First-principles data

* monoclinic AgBrCl (Cm), isolated sheet, 1L: optB86b-vdW D(E) averaged from about 0.2 eV below to about 0.2 eV above E_F 0.986 states/eV per atom
* rhombohedral Mn₃PtS₈ (R3̄m), isolated sheet, 1L: r2SCAN+rVV10 (remark: doubtful) m_e* 0.59 m0
* BeAg2SnTe2S2 (C2): r2SCANh computed bandgap energy 1.4 eV
* hexagonal InGaO3 (P63/mmc), Be substituting for Ga, 1 in 6: PBEsol substitution energy E_sub 1.4 eV
* Sb8Se3 (C2/m), neutral Sb vacancy (site 1 of 4), 44-atom cell: LDA D(E) averaged from about 0.4 eV below to about 0.4 eV above E_F 0.244 states/eV per atom
* rhombohedral HfTi₄Al₂C₃ (R3m): OFR2 D(E) averaged from about 0.4 eV below to about 0.4 eV above E_F 0.342 states/eV per atom
* tetragonal ThIrSi₃ (I4mm), neutral thorium vacancy (V_Th), relative to the pure elements, supercell of 25 atoms: SevenNet-l3i5 (machine-learned potential) E_f 3.3 eV
* tetragonal Hf₄RhAu (P4/mmm), yttrium atom occupying a hafnium lattice site (Y_Hf) (13-fold site), 1-in-16 replacement: rev-vdW-DF2 D(E) averaged from about 0.4 eV below to about 0.4 eV above E_F 0.702 states/eV per atom